Calculated properties

r²SCAN-L predicts that a neutral Al-on-Hf antisite in Hf3Au2CuAl3 (P31m, no. 157) (27-atom supercell, referenced to the pure elements) (remark: doubtful: it includes the strain energy of another functional's geometry) has an E_f of 0.92 eV. DFT (r2SCAN) predicts that the (110) surface of Ir2O2F3 (C2/c) (8.7 Å film) has a work function Φ of 5.74 eV. DFT (PBEsol) gives a (100) slab of ZrMnPt2 (I-4m2, no. 119) (5.9 Å thin film) a D(E) averaged from about 0.2 eV below to about 0.2 eV above EF of 0.950 states/eV per atom, a spin polarization ratio near the Fermi energy of -8.91 % and a maximum spin magnetic moment on a single atom of 3.845 μB. DFT (r2SCAN) predicts that Mn-site Cr in NaMnO4 (P2_1/c, no. 14) (1 of 4 replaced) has a calculated HOMO-LUMO energy gap ΔEHL of 1.007 eV. PET-OMat-S (machine-learned potential) gives Mn-site Mo in Y2MnPt3Si4 (P-4m2, no. 115) (1 of 4 replaced) a substitution energy E_sub of 0.30 eV. PET-OMat-S (machine-learned potential) gives Cr16CoNi (C2/m) an atomic volume of 11.5 Å^3/atom. DFT (r2SCAN) gives Ta substituting for V (site 1 of 2) in monoclinic InVO4 (C2/m) (1 in 4) a substitution energy E_sub of -1.34 eV. PBEsol+DMFT gives a (010) slab of Co3NiCu3 (Imm2, no. 44) (3.5 Å thin film) a long-time d-shell moment in the paramagnet (maximum over sites) of 1.410 μB, a largest unscreened (instantaneous) d-shell local moment of 1.786 μB and an effective mass enhancement of 4.564. r²SCAN+D3(BJ) gives a sheet of Mg2VI6 (P-31m) (1 layer) a magnetization M of 0.33 Bohr magnetons per atom. hybrid DFT (HSE06) gives the (100) surface of HfTi2N2 (Immm) (7.7 Å film) a calculated VBM–CBM gap of 0.00 eV. DFT (PBEsol) gives LaInO3 (P6_3/mmc, no. 194) an E_f of -2.56 eV atom⁻¹. DFT (r2SCAN) predicts that HfWMo2Si8 (Cmmm, no. 65) has a unit-cell parameter a of 6.496 angstrom, a lattice parameter b of 16.02 angstrom and a c-axis length of 3.228 angstrom. MS-PBEl predicts that a (11-20) slab of NiCu3Al6 (P3m1, no. 156) (8.2 Å thin film) has a D(E) averaged from about 0.2 eV below to about 0.2 eV above EF of 0.272 states/eV per atom. DFT (PBEsol) gives the (11-20) surface of CsRhSe2 (R3m) (3.9 Å film) a specific surface energy of 0.43 J/m2. r²SCAN+rVV10 gives a neutral Ir-site vacancy in TaMoIr2Co4 (Amm2, no. 38) (32-atom supercell, referenced to the pure elements) (remark: doubtful: it includes the strain energy of another functional's geometry) an E_f of 3.33 eV. hybrid DFT (HSE06) predicts that Ti-site vanadium (site 1 of 2) in La2Ti2SiO9 (C2/m, no. 12) (1 of 4 replaced) (remark: doubtful) has a calculated largest energy gap near the Fermi level of 2.782 eV and a net spin magnetic moment per cell of 1 μB.